Computed values

When a C atom occupying a N lattice site complexed with a missing B atom in h-BN (at the measured lattice, charge -1, spin 1/2, about C1 symmetry, nucleus: B with 2 N at 1.44 to 1.55 Å and 1 C at 1.69 Å, 1.69 Å from the atom with the most spin) is calculated with DD-PBE0 on HSE06 geometries (remark: a lower, rearranged state exists), the isotropic ¹¹B hyperfine coupling constant is -24.0 MHz, the b(¹¹B) (A∥ = a + 2b) is 2.28 MHz, the ¹¹B quadrupolar coupling constant CQ is 3.44 MHz and the spin-up minus spin-down electron count in the atom's Voronoi cell is 0.047 electrons.